First-principles data

Calculations on Ni on the Nb site (NiNb) in D022 niobium trialuminide (1 of 9 replaced) with GGA-PBEsol yield a mean density of states in a window of roughly ±0.4 eV centred on EF of 0.207 states/eV per atom. With GGA-PBEsol, we obtain for W on the Ta site (WTa) (site 2 of 2) in TaSi₂C₃ in Cm, monoclinic (1 of 6 replaced) a substitutional energy of 1.0 eV. Calculations on Pd₃Zn₂O₈ in C2/m, monoclinic with r²SCAN+rVV10 (remark: doubtful) yield a conduction-band effective mass of 1.09 mₑ. With SCAN+rVV10, we obtain for the (010) face of ordered GaP₀.₂As₀.₆Sb₀.₂ in Imm2, orthorhombic (6.1 Å thick film) (remark: doubtful: the gap is so narrow that the bands may be crossed or inverted) a theoretical band gap of 0.1 eV. Calculations on the (100) face of scandium digermanide in Cmcm, orthorhombic (7.7 Å thick film) with BEEF-vdW yield a work function φ of 3.5 eV. With vdW-DF-cx, we obtain for Ba on the Sr site (BaSr) in Sr₆TiO₈ in Fm3̄m, cubic (1 of 12 replaced) (remark: doubtful: it includes the strain energy of another functional's geometry) a substitutional energy of 0.8 eV. With vdW-DF3-opt2, we obtain for the (100) surface of YZn2Ga2 in I4/mmm (10.1 Å film) (remark: doubtful) a mean density of states in a window of roughly ±0.2 eV centred on EF of 0.537 states/eV per atom. Calculations on Ge on the O site (Ge(O)) (site 1 of 2) in trirutile Ta₂VO₆ (1 of 24 replaced) with r²SCAN (remark: not the ground state) yield a lattice constant c of 9.220 angstrom, a doped-site bond distance d_avg, averaged over the 3 nearest neighbours of 2.292 angstrom and a relative change in mean atomic volume of 2.252 %. With HSE06, we obtain for BaScAuTe₃ in Cmcm, orthorhombic a conduction-band effective mass of 0.67 mₑ. With GGA-PBEsol, we obtain for the (100) face of TlSe-type In₀.₅Ga₀.₅Se (4.1 Å thick film) a surface formation energy of 0.3 J/m². With HISS, we obtain for Pd₆Au₅Al in Immm, orthorhombic a theoretical band gap of 0.0 eV. With GGA-PBEsol, we obtain for vanadium on the Fe site (next to 2 Fe and 6 Si) in diiron silicide in P3̄m1, trigonal (1 of 24 replaced) an a of 3.901 angstrom, a lattice constant c of 4.791 angstrom, a doped-site bond distance d_avg, averaged over the 8 nearest neighbours of 2.460 angstrom and a relative change in mean atomic volume of 1.224 %. Calculations on In₅AlAsP₃Sb₂ in Pm, monoclinic with r²SCAN yield an atomic volume of 28 A^3/atom. With optB86b-vdW, we obtain for the (100) face of SrPdAl₃ in I4mm, tetragonal (13.0 Å thick film) (remark: doubtful) a mean density of states in a window of roughly ±0.2 eV centred on EF of 0.516 states/eV per atom. With HSE06, we obtain for Si on the In site (SiIn) in InGa₂Al₃As₆ in Pmm2, orthorhombic (1 of 4 replaced) a theoretical widest DOS gap near the Fermi level EF of 1.588 eV and a theoretical electronic gap between occupied and empty levels of 0.000 eV. With r²SCAN, we obtain for Ti₃VC₃ in Cmcm, orthorhombic (remark: doubtful: the average over energy may be far from the value at the Fermi level itself, and can even change the other way) a mean density of states in a window of roughly ±0.4 eV centred on EF of 0.427 states/eV per atom. With rev-vdW-DF2, we obtain for Cd on the La site (CdLa) (site 2 of 2) in α-La₂W₂O₉ (1 of 4 replaced) a theoretical widest DOS gap near the Fermi level EF of 2.297 eV and a theoretical electronic gap between occupied and empty levels of 0.492 eV. Calculations on Ca₆Ag₅PdAl₉ in P1, triclinic (dopants on mutually distant sites) with r²SCAN yield a mean density of states in a window of roughly ±0.4 eV centred on EF of 0.426 states/eV per atom and an E_int of the pair (< 0 for attraction) of -0.075 eV. Calculations on TiNb₄ in C2/m, monoclinic with HSE06 yield a theoretical band gap of 0.0 eV. With OFR2, we obtain for S on the N site (SN) (site 2 of 2) in MgSc₃N in P1, triclinic (1 of 6 replaced) (remark: doubtful: it includes the strain energy of another functional's geometry) a substitutional energy of 0.8 eV. Calculations on the (010) surface of La8CuSn2 in P-1 (19.3 Å film) with HSE03 yield a work function φ of 3.2 eV. Calculations on the (112̄0) face of CoAg₃Cu₂ in P3m1, trigonal (4.1 Å thick film) with HSE06 (remark: doubtful: it includes the strain energy of another functional's geometry) yield a surface formation energy of 1.1 J/m². Calculations on the (010) face of WRh₂ in Pnma, orthorhombic (6.5 Å thick film) with GGA-PBEsol yield a mean density of states in a window of roughly ±0.2 eV centred on EF of 1.037 states/eV per atom. Calculations on a neutral vacancy on the Ge sublattice (VGe) in SrCa₂In₂Ge in Cmcm, orthorhombic (36-atom supercell) with r²SCAN+D3(BJ) yield a mean density of states in a window of roughly ±0.4 eV centred on EF of 0.433 states/eV per atom.